[PBEsol ΔSCF on r2SCAN+rVV10 geometries] bare Ir(111), Cl atom (in Cl3Si; bonded to Si, and to Ir of the surface) of reacted Si2Cl6 (split into Cl2Si (on Ir), Cl3Si (on Ir) and Cl (on Ir)), coverage 0.98 per nm² (remark: not checked against measurements; other products may be lower): Cl 2p3/2 core-level shift (CLS) from Cl bound to Si in gas-phase Si2Cl6 after conversion to the vacuum scale by adding the adsorbate-free surface's work function = -1.93 eV
[PBEsol ΔSCF on r2SCAN+rVV10 geometries] dried amorphous SiO2, with strained, exposed Si and 1.4 free OH per nm², Cl atom (bonded to Mo; Cl-Mo 2.30 Å; one of 2 alike) of intact adsorbed MoOCl4, coverage 0.69 per nm² (remark: not checked against measurements; one small patch, and a learned potential made the glass; the surface is metastable, as it has a lower form; at best metastable, as a reacted form is lower; less sure, as electrons probably drifted into a level that the hole pulls down): Cl 2p3/2 core-level shift with respect to Mo-bound Cl in gaseous MoOCl4 = -0.37 eV
[r2SCAN ΔSCF on r2SCAN+rVV10 geometries] pristine Ru(0001), Cl atom (bonded to 3 Ru of the surface) of reacted SiMe2Cl2 (split into C2H6ClSi (on Ru) and Cl (on Ru)), adsorbed at an areal density of 0.99/nm² (remark: not checked against measurements; other products may be lower): core-level Cl 2p3/2 binding-energy shift (relative to Cl bonded to Si in gaseous SiMe2Cl2, after adding the adsorbate-free surface's work function) = -1.88 eV, initial-state part of the Cl 2p3/2 shift (relative to Cl bonded to Si in gaseous SiMe2Cl2, after adding the adsorbate-free surface's work function) = 1.50 eV, final-state (screening) part of the Cl 2p3/2 shift (relative to Cl bonded to Si in gaseous SiMe2Cl2, after adding the adsorbate-free surface's work function) = -3.38 eV
[PBEsol ΔSCF on r2SCAN+rVV10 geometries] amorphous HfO2 with 6.7 OH per nm², Cl atom (bonded to Ti; accepting 3 H bonds from O; one of 3 alike) of intact adsorbed TiCl4, coverage 0.84 per nm² (remark: not checked against measurements; one small patch, and a learned potential made the glass; a bond of the surface opens): Cl 2p3/2 core-level shift with respect to Ti-bound Cl in gaseous TiCl4 = -3.14 eV
[PBEsol ΔSCF on r2SCAN+rVV10 geometries] bare (100)-oriented silicon surface with asymmetric dimers in a primitive (2×2) pattern, Cl atom (bonded to Si, and to Si of the surface) of intact adsorbed SiMe2Cl2, adsorbed at an areal density of 0.85/nm² (remark: not checked against measurements; at best metastable, as a reacted form is lower): core-level Cl 2p3/2 binding-energy shift (relative to Cl bonded to Si in gaseous SiMe2Cl2) = -0.41 eV
[r2SCAN ΔSCF on r2SCAN+rVV10 geometries] Mo(110), with half a layer of O in threefold hollows (2×1), Cl atom (bonded to Ta; Cl-Ta 2.26 Å; one of 2 alike) of intact adsorbed TaCl5, coverage 0.89 per nm² (remark: not checked against measurements; at best metastable, as a reacted form is lower): Cl 2p3/2 BE shift (adsorbate-free surface's work function added, ref. Ta-bound Cl in TaCl5 gas, 2.32 Å from its non-H neighbor) = -1.54 eV, initial-state part of the Cl 2p3/2 shift (relative to Cl bonded to Ta in gaseous TaCl5, 2.32 Å from its heavy neighbour, after adding the adsorbate-free surface's work function) = 0.74 eV, final-state (screening) part of the Cl 2p3/2 shift (relative to Cl bonded to Ta in gaseous TaCl5, 2.32 Å from its heavy neighbour, after adding the adsorbate-free surface's work function) = -2.28 eV
[PBEsol ΔSCF on r2SCAN+rVV10 geometries] clean CoSi2(111) surface with Si–Co–Si trilayer termination, Cl atom (bonded to Al, and to Si of the surface; one of 2 alike) of intact adsorbed AlCl3, adsorbed at an areal density of 0.91/nm² (remark: not checked against measurements): Cl 2p3/2 core-level shift (CLS) from Cl bound to Al in gas-phase AlCl3 after conversion to the vacuum scale by adding the adsorbate-free surface's work function = -2.18 eV
[r2SCAN ΔSCF on r2SCAN+rVV10 geometries] bare RuAl(110) surface, Cl atom (bonded to Al, and to Ru of the surface; one of 2 alike) of intact adsorbed AlCl3, adsorbed at an areal density of 1.00/nm² (remark: not checked against measurements; at best metastable, as a reacted form is lower): Cl 2p3/2 core-level shift (CLS) from Cl bound to Al in gas-phase AlCl3 after conversion to the vacuum scale by adding the adsorbate-free surface's work function = -2.82 eV, initial-state part of BE(Cl 2p3/2) + Φ(adsorbate-free surface) − BE(2p3/2 of Al-bonded Cl in AlCl3 gas) = 0.04 eV, screening term in ΔEB(Cl 2p3/2) relative to Al-bound Cl in AlCl3(g), with the adsorbate-free work function φ added to the Fermi-referenced EB = -2.86 eV
[PBEsol ΔSCF on r2SCAN+rVV10 geometries] bare TiN(100) surface, Cl atom (bonded to Ti of the surface) of reacted Si(nPr)Cl3 (split into C3H7Cl2Si (on Ti) and Cl (on Ti)), adsorbed at an areal density of 0.86/nm² (remark: not checked against measurements; other products may be lower): core-level Cl 2p3/2 binding-energy shift (relative to Cl bonded to Si in gaseous Si(nPr)Cl3, after adding the adsorbate-free surface's work function) = -5.17 eV
[r2SCAN ΔSCF on r2SCAN+rVV10 geometries] non-crystalline InGaZnO4 carrying 6.9 OH per nm² of surface, Cl atom (bonded to Si, and to Zn of the surface; accepting an H bond from O) of intact adsorbed SiCl4, adsorbed at an areal density of 0.86/nm² (remark: not checked against measurements; one small patch, and a learned potential made the glass; the surface is metastable, as it has a lower form; at best metastable, as a reacted form is lower): Cl 2p3/2 core-level shift with respect to Si-bound Cl in gaseous SiCl4 = -3.17 eV, Cl 2p3/2 CLS in the initial-state approximation, relative to Cl bonded to Si in isolated SiCl4 molecules = -1.47 eV, core-hole screening part of the Cl 2p3/2 CLS relative to Cl bonded to Si in an isolated SiCl4 molecule = -1.70 eV
[RPBE ΔSCF on r2SCAN+rVV10 geometries] pristine Co(0001), Cl atom (bonded to 3 Co of the surface) of reacted ClF3 (split into Cl (on Co) and 3 × F (on Co)), adsorbed at an areal density of 1.19/nm² (remark: not checked against measurements; other products may be lower): Cl 2p3/2 BE shift from Cl with 3 bonded F neighbors in ClF3 vapor (WF of the adsorbate-free surface added) = -9.09 eV
[PBEsol ΔSCF on r2SCAN+rVV10 geometries] bare NiSi(010), in the setting Pnma, whose b is the shortest axis, Cl atom (bonded to W, and to Si of the surface; one of 2 alike) of intact adsorbed WOCl4, coverage 0.89 per nm² (remark: not checked against measurements; the thin slab distorts; the surface is metastable, as it has a lower form; at best metastable, as a reacted form is lower): Cl 2p3/2 core-level shift (CLS) from Cl bound to W in gas-phase WOCl4 after conversion to the vacuum scale by adding the adsorbate-free surface's work function = -2.10 eV
[PBEsol ΔSCF on r2SCAN+rVV10 geometries] bare amorphous Al2O3, Cl atom (in Cl3Hf; bonded to Hf; Cl-Hf 2.35 Å) of reacted HfCl4 (split into Cl3Hf (on Al and O) and Cl (on Al)), coverage 0.90 per nm² (remark: not checked against measurements; one small patch, and a learned potential made the glass; other products may be lower): Cl 2p3/2 core-level shift with respect to Hf-bound Cl in gaseous HfCl4 = -1.16 eV
[r2SCAN ΔSCF on r2SCAN+rVV10 geometries] AlN(10-10), with one NH2 on each top Al and one H on each top N, Cl atom (in ClH2Si; bonded to Si; accepting 3 H bonds from N) of the adsorbed product of the step N-H* + SiH2Cl2 → N-SiH2Cl* + HCl, coverage 1.08 per nm² (remark: not checked against measurements; the product may have lower forms): Cl 2p3/2 core-level shift with respect to Si-bound Cl in gaseous SiH2Cl2 = -4.76 eV, Cl 2p3/2 CLS in the initial-state approximation, relative to Cl bonded to Si in isolated SiH2Cl2 molecules = -3.15 eV, core-hole screening part of the Cl 2p3/2 CLS relative to Cl bonded to Si in an isolated SiH2Cl2 molecule = -1.61 eV
[HSE06 ΔSCF on r2SCAN+rVV10 geometries] β-Si3N4(0001) termination carrying 6.0 NH2 + 6.0 NH per nm², Cl atom (in AlClH2N; bonded to Al; accepting an H bond from N) of the adsorbed product of the step N-AlMeCl* + NH3 → N-AlCl(NH2)* + CH4 (earlier: AlMe2Cl monomer binds at N-H and loses Me as CH4), adsorbed at an areal density of 0.67/nm² (remark: not checked against measurements; the product may have lower forms): core-level Cl 2p3/2 binding-energy shift (relative to Cl bonded to Al in gaseous AlMe2Cl) = -2.81 eV
[PBEsol ΔSCF on r2SCAN+rVV10 geometries] pristine Cu(111), Cl atom (in Cl3Si; bonded to Si, and to Cu of the surface) of reacted SiCl4 (split into Cl3Si (on Cu) and Cl (on Cu)), adsorbed at an areal density of 1.14/nm² (remark: not checked against measurements; other products may be lower): Cl 2p3/2 core-level shift (CLS) from Cl bound to Si in gas-phase SiCl4 after conversion to the vacuum scale by adding the adsorbate-free surface's work function = -2.84 eV
[PBEsol ΔSCF on r2SCAN+rVV10 geometries] pristine W(110), Cl atom (in Cl2Si; bonded to Si) of reacted Si2Cl6 (split into ClSi (on W), Cl2Si (on W) and 3 × Cl (on W)), adsorbed at an areal density of 0.88/nm² (remark: not checked against measurements; other products may be lower): Cl 2p3/2 core-level shift (CLS) from Cl bound to Si in gas-phase Si2Cl6 after conversion to the vacuum scale by adding the adsorbate-free surface's work function = -2.59 eV
[HSE06 ΔSCF on r2SCAN+rVV10 geometries] H-terminated Si0.5Ge0.5(100)-(2×1) (one H per dimer atom), Cl atom (in Cl2HMoO; bonded to Mo; one of 2 alike) of reacted MoO2Cl2 (split into Cl2HMoO (with H from the slab, on Ge) and O (on Si)), adsorbed at an areal density of 0.82/nm² (remark: not checked against measurements; one random arrangement of the alloy; other products may be lower; less sure, as electrons probably drifted into a level that the hole pulls down): Cl 2p3/2 core-level shift with respect to Mo-bound Cl in gaseous MoO2Cl2 = -2.75 eV